| Formula | Space group | Functional | Remark | ΔE_mix vs. I4/m Sr₂RuSnO₆ and I4/m Ba₂RuSnO₆ [meV per atom] |
|---|---|---|---|---|
| BaSrRuSnO₆ | I4̄, No. 82 | r²SCAN | doubtful: it includes the strain energy of another functional's geometry | 9.838 |